{"compound": "B6N5P", "space_group": "Cm", "method": "GGA-PBEsol", "mean atomic volume [Å³ per atom]": 7}
{"compound": "InGaSeTe", "space_group": "Ima2", "system": "-3.6% isotropic strain within the (001) plane", "method": "PET-OMat-S (machine-learned potential)", "mean atomic volume [Å³ per atom]": 29}
{"compound": "MnFePd6", "space_group": "Fm-3m", "system": "+3% biaxial (001) strain at constant perpendicular cell length", "method": "GGA-PBE", "magnetization M [μ_B/atom]": 1.1}
{"compound": "TiW", "space_group": "Cmmm", "system": "+1.6% isotropic strain within the (010) plane", "method": "EAM (force field)", "remark": "without LO-TO splitting", "highest-frequency Γ mode without LO–TO splitting [cm-1]": 265}
{"compound": "alpha-HfNBr", "system": "under 6 GPa pressure", "method": "LDA", "theoretical lowest direct bandgap [eV]": 2.053}
{"compound": "BaSnHf2O6", "space_group": "P4/mmm", "method": "r²SCAN", "me* [m₀]": 0.65}
{"compound": "Heusler Ni2ZnGe", "method": "LDA", "mean atomic volume [Å³ per atom]": 11}
{"compound": "Al3P2As", "space_group": "P3m1", "method": "GW (G0W0 from LDA)", "theoretical lowest direct bandgap [eV]": 2.860}
{"compound": "CaCl2", "space_group": "Fm-3m", "system": "+1% isotropic strain within the (001) plane", "method": "GGA-PBEsol", "remark": "without LO-TO splitting", "highest-frequency Γ mode without LO–TO splitting [cm-1]": 197}
{"compound": "SnBiSbSe4", "space_group": "R3m", "system": "+2% uniaxial strain along [0001], other dimensions held", "method": "r²SCAN", "mean NN distance [Å]": 2.836, "minimum first-shell distance around Se [Å]": 2.796, "largest Se–ligand distance in the first coordination shell [Å]": 3.640}
{"compound": "TiTe2", "system": "two-dimensional (2D) nanosheet, under an in-plane biaxial strain of +3.6%", "method": "r²SCAN", "E_vac − EF [eV]": 5.1}
{"compound": "InGaAlP3", "space_group": "P3m1", "system": "strained +3.6% in shear between [1-100] and [0001]", "method": "GGA-PBE", "mh* (harmonic average over directions) [m₀]": 0.252, "strain energy [meV atom⁻¹]": 3.373, "τ [GPa]": 1.337}